First-principles data

Crystal; Space group; Method; Remark; Γ-point TO mode frequency [1/cm]; experimental value
CsCl-type TlCl; -; revTPSS; -; 59.8; zone-centre TO phonon = 63.2 cm⁻¹
rock-salt RbI; -; BLYP; -; 57.5; zone-centre TO phonon = 74.3 cm⁻¹ (single crystal, 298 K)
BiTeI; P3m1, No. 156; RPBE; "it relaxed far from the starting structure; the highest polar mode's"; 141; -
cubic perovskite TiSrO3; -; revPBE+D3; the highest polar mode's; 531; -
tetragonal YPO4; -; PBE+D3; the highest polar mode's; 1026; -
scheelite-type BaMoO4; I41/a; revPBE; the highest polar mode's; 780; -
rock-salt PbSe; -; r²SCAN+rVV10; from a repeat of the vibrations alone; 45.5; zone-centre TO phonon = 44 cm⁻¹ (NaCl type, 77 K)
zircon VLuO4; -; revPBE; the highest polar mode's; 779; -